Computed values

Within DFT-PBEsol, the (001) surface of tantalum chromium carbide (Ta<sub>2</sub>Cr<sub>2</sub>C<sub>3</sub>) [C2/m] (no spin) is found to have a WF of 4.41 eV.

The (103) surface of magnesium palladium phosphide (Mg<sub>2</sub>Pd<sub>6</sub>P) [Immm] was studied in DFT-r2SCAN, where its WF equals 4.43 eV.

Within DFT-r2SCAN, the (001) surface of Dy<sub>2</sub>CO [C2/c] is found to have a WF of 2.87 eV.

Within DFT-r2SCAN, the (111) surface of Pd5TlP [P4/mmm] is found to have a WF of 4.68 eV.

Within DFT-r2SCAN, the (112) surface of Mn5Ga2Si [I4/mmm] is found to have a WF of 4.23 eV.

Within DFT-r2SCAN, the (001) surface of Fe<sub>4</sub>CoB<sub>2</sub>P [I4/mcm] is found to have a WF of 4.64 eV.

The (010) surface of Ti<sub>3</sub>GeC [Cmcm] was studied in DFT-r2SCAN, where its WF equals 4.77 eV.

The (001) surface of aluminum boride (Al<sub>23</sub>B<sub>50</sub>) [P-1] was studied in DFT-r2SCAN, where its WF equals 4.37 eV.